DFT results

We ran HSE06 hybrid DFT on Hg3Al3S3IBr2 (P31m, No. 157) and found that its theoretical energy gap is 1.33 eV.